Within HSE06 ΔSCF on r²SCAN geometries, Au_{Si}–In_{Si} in silicon-I (charge -2, atom: Si with 3 Si at 2.32 to 2.35 Å and 1 Au at 2.35 Å, 2.4 Å from the defect) (remark: such values missed their lab check; one k-point can split like atoms by about 0.3 eV; the frozen core may make Si's shifts 10 to 20% too large) is found to have a core-level Si 2p binding-energy shift (relative to the perfect crystal) of -1.20 eV.

Within r²SCAN (VASP), substitutional Si on the Al site at the (111) intrinsic stacking fault in cubic aluminum (Fm-3m) is found to have a relaxation volume (far from the fault) of -2.3 Å³.

An ordered monolayer of the thiol C8H18S (R-SH → RS* + ½ H2, R = octyl) on clean Cu(111) single-crystal surface was studied in optB88-vdW on rev-vdW-DF2 geometries (remark: not checked against measurements; without the metal adatoms that real thiolates bind; a small difference, which magnifies errors), where its reaction energy per added molecule (on going from 3.64 to 4.55 per nm², negative if favourable) equals -1.9 eV and its reaction energy per added molecule (on going from 4.55 to 5.21 per nm², negative if favourable) equals -1.8 eV.

An ordered monolayer of the alcohol C12H26O (R-OH → RO* + H*, R = dodecyl, H* on a surface anion) on bare monoclinic WO3(001) (1.84 molecules per nm², 1 per cell) was studied in rev-vdW-DF2 (remark: this kind of calculation missed its lab check; protons moved, so the layer isn't quite the equation's product), where its monolayer thickness (from the uncoated surface's top atom to the molecules', not counting H) equals 5.5 Å.

An ordered monolayer of the thiol C18H38S (R-SH → RS* + ½ H2, R = octadecyl) on clean Ir(111) single-crystal surface (4.49 molecules per nm², 2 per cell) was studied in rev-vdW-DF2, where its number of gauche bonds in the tails equals 0 per cell, its mean number of bonds to the surface equals 3 per molecule and its mean bond length from the molecule's S to the surface's Ir equals 2.55 Å.

gaseous Cu(acac)2⁺ (triplet, cation of: bis(acetylacetonato)copper) was studied in ωB97X-D3(BJ) (remark: a ground state's spin is unsure), where its Hirshfeld charge on the Cu atom equals 0.68 e, its least positive Hirshfeld charge on one acetylacetonato ligand equals -0.13 e, its most positive Hirshfeld charge on one acetylacetonato ligand equals 0.45 e, its Hirshfeld spin population on the Cu atom equals 0.68, its lowest Hirshfeld spin population on one acetylacetonato ligand equals 0.27 and its highest Hirshfeld spin population on one acetylacetonato ligand equals 1.05.

aqueous-phase Ge–H scission of GeF3-H by the HF2⁻ ion (3 further explicit waters, etchant at 1 mol/L, associative path) was studied in DLPNO-CCSD(T)/CBS//B3LYP-D4 plus ωB97M-V/SMD solvation (remark: this method missed its lab check; no saddle was found, so a constrained structure stands in for it; in ωB97M-V/SMD it lies below a neighboring minimum, so is no barrier from that side), where its Gibbs energy of the first transition state relative to the separated reactants (Ge-F forms, 25 °C) equals 34.6 kJ/mol.

Within HSE06 on r²SCAN geometries, an O atom (neighbours Ga at 1.82 Å (which has 5 O), Ga at 1.83 Å (5 O), Zn at 1.97 Å (4 O); 2.44 Å from the defect) at an O vacancy holding two H (charge 0; as two H on metals; the missing O was bonded to 2 Ga and 2 Zn; nearest metals Zn at 1.8 Å, Ga at 2.0 Å, Ga at 2.1 Å, Zn at 2.3 Å and Ga at 3.3 Å) in amorphous Ga-Zn oxide (Ga:Zn = 5:1) (remark: such values missed their lab check; a learned potential made the glass) is found to have a quadrupole coupling C_Q of ¹⁷O of 5.36 MHz and a field-gradient asymmetry η of 0.39.

Within r2SCAN, an O atom (bonded to 2 In and 1 Ga at 1.88 to 2.20 Å) in indium gallium oxide (amorphous, 1 In per 5 Ga) (defect-free, quenched sample 2) (remark: such values missed their lab check; a learned potential made the glass) is found to have a quadrupole coupling C_Q of ¹⁷O of 5.46 MHz and a field-gradient asymmetry η of 0.41.

an isolated neutral Rb–Ag atom pair (lowest electronic state found, spin-unrestricted) was studied in scalar-relativistic r²SCAN, where its expectation value of S² (2.2 Å apart) equals 0.00, its expectation value of S² (2.4 Å apart) equals 0.00 and its expectation value of S² (2.6 Å apart) equals 0.00.

Within ωB97X-D3(BJ), gaseous SiH(SH)⁻ (doublet, anion of: hydrido(sulfanyl)silicon) is found to have a zero-point energy of 0.424 eV.

Within HSE06 ΔSCF on r²SCAN geometries, an In atom (with a share of the trapped electrons; neighbours O at 2.06, 2.25 and 2.33 Å; nearest metal In at 2.88 Å; 3.65 Å from the defect) at interstitial H (charge -1; as a hydroxyl; nearest metals Zn at 2.4 Å, Zn at 2.5 Å, In at 2.7 Å, Zn at 2.9 Å and Zn at 3.3 Å) in amorphous InGaZnO_x (In/Ga/Zn molar ratio 5/1/6) (remark: not checked against measurements; a learned potential made the glass; it may ionize in a larger cell; metals trap two of the electrons, and in HSE06 such forms are almost never as stable as charge +1; without the cell's charged background, about 0.2 eV higher per unit of positive charge) is found to have a core-level In 3d binding-energy shift (relative to its element's mean in the defect-free film) of -0.46 eV.

Within transition-state theory on rev-vdW-DF2//r²SCAN+rVV10, the reaction [C4H12NSi]* + Ru(PhEt)(Et-chd) → [C4H12NSi]Ru(PhEt)* + Et-chd (Ru(PhEt)(Et-chd) = (1-ethyl-1,4-cyclohexadiene)(ethylbenzene)ruthenium) at a full inhibitor layer of bis(dimethylamino)dimethylsilane (bound by SiMe2(NMe2)2 + H* → SiC4H12N* + C2H7N; 2.1 per nm²) on amorphous SiO2 with 4.1 OH per nm² (1.45 nm² cell, gas at 10 Pa) (remark: not checked against measurements; a spectator ligand has slipped on or left its metal; from a constrained structure, not a true saddle; one patch of a glass that a learned potential made; the slab has a lower form; the true top may be higher; with estimated vibrations) is found to have a log10 of the rate constant of the reaction from the adsorbed state in s⁻¹ (250 °C) of -22.4.

B-doped wurtzite GaN with B on 16.7% of cation sites ((0001) film at +2% biaxial strain, one quasi-random Ga40B8N48 cell, single domain) was studied in PBEsol (remark: not checked against measurements), where its piezoelectric constant e33 equals 0.97 C/m², its piezoelectric constant e31 equals -0.05 C/m², its piezoelectric constant e15 equals -0.07 C/m² and its piezoelectric constant e31,f of a clamped film equals -0.27 C/m².

The reaction O-H* + Ru(acac)3 → O-Ru(acac)2* + Hacac (Ru(acac)3 = tris(acetylacetonato)ruthenium) on amorphous TiO2 with 4.1 OH/nm² (1.46 nm² cell) was studied in HSE06-D3(BJ)//r²SCAN+rVV10 (remark: r2SCAN+rVV10 missed its lab check on barriers; one patch of a glass that a learned potential made; the saddle covers only part of the step), where its transition-state energy (relative to the separated reactants) equals -0.39 eV.

Si_Cu at the metastable Σ5 (310)[001] STGB in θ-CuAl2 (substituting for Cu 2.7 Å from the boundary plane, one solute atom per 0.91 nm²) was studied in r2SCAN (remark: not checked against measurements), where its segregation energy from a substitutional site in bulk CuAl2 (negative if bound) equals 0.07 eV.

Within r²SCAN+rVV10 with PBEsol's Born charges and ε∞, rutile TiO2 with 2 Al for Ti and 1 O vacancy in 16 formula units (one quasi-random cell, stress-free, space group Cm, the ideal rutile cell's axes a ≤ b, single domain at 0 K and fixed strain) (remark: this method missed its lab check; the cell is polar, so this may be a frozen ferroelectric's response; undoped rutile TiO2 comes out much too soft) is found to have a permittivity between fields of ±1 MV/cm (along c) of 148, a polarization induced by 1 MV/cm (along c, in the stiffer sense) of 12.19 μC/cm², an energy density stored at 1 MV/cm (along c, in the stiffer sense) of 5.64 J/cm³, a polarization induced by 1 MV/cm (along c, in the softer sense) of 13.81 μC/cm² and an energy density stored at 1 MV/cm (along c, in the softer sense) of 6.51 J/cm³.

Within r2SCAN, Mn at the coincidence interface of Cu(001) with TiN(001) (substituting for Cu 1.0 Å from the interface plane, one solute atom per 0.83 nm², matched at 13:9 surface cells, rotated by 33.7°, TiN strained by 1.5% and 1.5%) (remark: not checked against measurements; an idealized interface, with no sites tried inside the TiN) is found to have a segregation energy from a substitutional site in bulk Cu (negative if bound) of -0.19 eV.

Within r²SCAN+rVV10, antipolar orthorhombic (Pbca) HfO2 doped with 18.8 cat.% Sm, charge-compensated by oxygen vacancies on 4.69% of the O sites (stress-free, one quasi-random Hf26Sm6O61 cell) (remark: not checked against measurements; a more distorted form of the stress-free antipolar phase is lower) is found to have a shortest edge of the pseudocubic cell of 5.108 Å, a middle edge of the pseudocubic cell of 5.143 Å and a longest edge of the pseudocubic cell of 5.242 Å.

Within HSE06 at r²SCAN's lattice, the point defect O_{i} in ZB gallium arsenide (charge 0, C1 symmetry) is found to have a bond length O-As (at the defect, 64-site cell, one k-point) of 1.754 Å.

Within rev-vdW-DF2, the ligand dissociation step Al(N(CH3)2)2L* → Al(N(CH3)2)L* + N(CH3)2* (L = N,N'-dimethylacetamidinate) on Al/Ni-terminated NiAl(110) (Me-amd: N,N'-dimethylacetamidinate) (remark: this method missed its lab check) is found to have an activation barrier from the adsorbed reactant of 0.33 eV and an energy of the transition state relative to the gas-phase reactant of -1.98 eV.

rock salt Al0.75Sc0.25N with La on 4.17% of the cation sites (stress-free, one quasi-random Al34Sc12La2N48 cell) was studied in LDA (remark: the same calculation in r2SCAN+rVV10 missed its lab check), where its energy relative to the wurtzite phase equals 175.4 meV per formula unit.

a freestanding corundum-type Ga2O3 (α phase, R-3c) nanosheet with (11-20) faces and a thickness of 3 cation layers (indexed on a 5.0 × 5.0 × 13.4 Å cell, bare) was studied in PBEsol on r²SCAN+rVV10 geometries (remark: not checked against measurements), where its energy of the crystal that it was cut from relative to the bulk β (C2/m) phase equals 24.7 meV per cation.

the reaction Sc(Me-amd)3* → Sc(CH3NC(CH3)NCH2)(Me-amd)2* + H* on Al/Sc-terminated Al3Sc(111) (Me-amd: N,N'-dimethylacetamidinate) was studied in harmonic transition-state theory on optB88-vdW//rev-vdW-DF2 (remark: the same calculation in rev-vdW-DF2 missed its lab check on barriers), where its log10 of the forward rate constant in s⁻¹ (200 °C) equals 4.8, its log10 of the forward rate constant in s⁻¹ (300 °C) equals 6.3, its log10 of the forward rate constant in s⁻¹ (400 °C) equals 7.3, its log10 of the backward rate constant in s⁻¹ (300 °C, per site at unit coverages) equals 4.0 and its log10 of the reaction probability per collision from the gas (300 °C) equals 0.0.

trigonal Mg3Au (P-3c1) (r2SCAN structure) was studied in r²SCAN + spin-orbit coupling, where its product ρλ of resistivity and mean free path (constant mean free path, along a) equals 16.6 ×10⁻¹⁶ Ω m², its product ρλ of resistivity and mean free path (constant mean free path, along c) equals 21.8 ×10⁻¹⁶ Ω m² and its product ρλ of resistivity and mean free path (constant mean free path, from the conductivity's mean over directions) equals 18.0 ×10⁻¹⁶ Ω m².

Within rev-vdW-DF2 on r²SCAN+rVV10 geometries, the reaction Si-O + H2O → Si-OH + H-O of one molecule with one Si-O bond in SiOCN glass (H atomic fraction 11%, model stoichiometry Si40O40N18C10H14) (at the bond with the lowest transition state found) (remark: barely checked against measurements; the glass is a bond-switching model; probably about 0.2 eV too low, to judge by coupled cluster on molecules) is found to have an activation barrier (from the molecule's lowest state beside the bond) of 0.97 eV.

Within r²SCAN-D4//ωB97X-D3(BJ), the dissociative attachment process e + WO2 → O + WO⁻ in the gas phase (remark: not checked against measurements) is found to have a thermochemical threshold energy at 0 K of 6.16 eV.

the reaction Ru(CO)3* → Ru(CO)2* + CO* on Al-terminated RuAl(100) was studied in optB88-vdW//rev-vdW-DF2 (remark: the same calculation in rev-vdW-DF2 missed its lab check), where its activation barrier from the adsorbed reactant equals 1.52 eV.

Within LDA, polar orthorhombic (Pca21) Hf0.5Zr0.5O2 ((001) film at -1% biaxial strain, one quasi-random Hf16Zr16O64 cell) (remark: not checked against measurements) is found to have a lattice constant a of 5.146 Å, a lattice constant b of 4.947 Å and a lattice constant c of 5.049 Å.

Within PBEsol + Landauer transport, Si substituting for Co at the Σ3 (112)[1-10] symmetric tilt grain boundary in fluorite CoSi2 (0.96 solute atoms per nm²) (remark: the same calculation in r2SCAN missed its lab check on pure metals' clean boundaries; may not be converged) is found to have a specific resistance added to the clean boundary's of -0.4 fΩ m², a specific resistance of 1.20 fΩ m², a mean electron reflection probability of 49.6 % and a Landauer conductance per area of 0.4119 ×10¹⁵ S/m².

Within rev-vdW-DF2, the surface reaction CH3NH_ads → CH3_ads + NH_ads at the Al/Co-terminated (110) surface of CoAl (remark: this method missed its lab check) is found to have an activation barrier from the adsorbed reactant of 1.27 eV.

the gas-phase dissociation P(NCO)3 → P(NCO)2 + NCO was studied in PBE0-D3(BJ)//ωB97X-D3(BJ) (remark: not checked against measurements), where its bond dissociation energy at 0 K equals 3.57 eV.